First-principles data

TiPd2In [P63/mmc], (10-10) surface, 3.8 Å film by HSE → computed band gap 0.00 eV
CrMnSe$_4$ [P2/m, No. 10] by HISS → computed band gap 0.00 eV
GaAlPAs(11$\bar{2}$0) surface [P3m1, No. 156], 5.9 Å film by evGW0@r2SCAN → computed band gap 2.38 eV
Sr3BiS4 [I4/mmm], (100) surface, 9.0 Å film by HSE → computed band gap 0.00 eV